Q: What does RPBE give for interstitial Cl (Cl_i) in orthorhombic TiSi2 (titanium disilicide) (Cmcm) (remark: not checked against measurements; a host atom left its site as it relaxed)?
A: The E_f − E_f,min for Cl sites, Ti-rich limit bounded by zero native defect formation energy is 3.88 eV, the E_f − E_f,min for Cl sites, Si-rich limit bounded by zero native defect formation energy is 2.79 eV and the defect formation energy relative to the lowest-energy Cl site, with chemical potentials halfway between their extremes is 3.34 eV.